Within PET-OMAD-S (machine-learned potential), HfSiC2 (P63mc) is found to have a formation energy of 0.01 eV per atom.
Within rigid-ion Morse (force field), Ba3Ti2SnO9 (Pmm2) (remark: doubtful) is found to have an average volume per atom of 13.2 Å3/atom.
Within PET-OMat-S (machine-learned potential), β-NaFeO2-type ZnGeN2 is found to have a formation energy of -0.25 eV per atom.
Ho3CoSi2 (Pnma) was studied in DFT (PBE), where its formation energy equals -0.69 eV per atom.
IrCo3GeSi3 (R3) was studied in DFT (PBEsol), where its formation energy equals -0.58 eV per atom.
Sr2HfPbO6 (P4/mmm) was studied in DFT (PBE), where its CBM effective mass equals 0.20 m_e.
Within DFT (PBEsol), D022 TaGa3 (+2% biaxial strain in the (001) plane, other dimensions held) (remark: without LO-TO splitting) is found to have a highest phonon wavenumber at q = 0 (without LO–TO splitting) of 204 cm^-1.
ordered AlSb0.25P0.75 (P-43m) (on the lattice of Al4AsP3) was studied in GFN1-xTB (tight binding), where its bulk modulus B equals 80 GPa.